Experimentally, the interface of Te with CdTe has a valence band offset of 0.27 eV (in size, UPS). F-43m CdTe(100)/P3<sub>1</sub>21 Te(10-10) was studied in r2SCAN+rVV10 with dielectric-dependent hybrid r2SCAN band edges (remark: this method missed its lab check), where its valence offset (film less substrate) equals -0.39 eV and its conduction offset (film less substrate) equals 0.98 eV.
I-42m Cu<sub>2</sub>CdGeTe<sub>4</sub>(103)/P6<sub>3</sub>/mmc MoS<sub>2</sub>(0001) was studied in r2SCAN+rVV10 with HSE06 band edges, where its valence offset (film less substrate) equals 0.89 eV and its conduction offset (film less substrate) equals -0.03 eV.
I4/m Ga<sub>2</sub>Te<sub>5</sub>(101)/Pnma YScO<sub>3</sub>(100) was studied in r2SCAN+rVV10 with HSE06 band edges, where its valence offset (film less substrate) equals 2.44 eV and its conduction offset (film less substrate) equals -2.37 eV.
Within r2SCAN+rVV10 with HSE06 band edges, F-43m CuBr(110)/F-43m GaP(110) (remark: not checked against measurements) is found to have a valence offset (film less substrate) of -0.17 eV and a conduction offset (film less substrate) of -0.20 eV.